formula & system & theory & remark & log10 γ (reaction probability per gas-phase collision with the surface, no blocking by the layer, 300 °C) \\
\hline
N₂H₄* dissociation to 2 NH₂* on Mo(110) pre-covered with 10.7 F atoms/nm² & simulation cell of 1.12 nm² in the surface plane & harmonic transition-state theory on RPBE//rev-vdW-DF2 & the layer has a lower arrangement that the search missed; any barrier to entering the layer is left out & -0.5 \\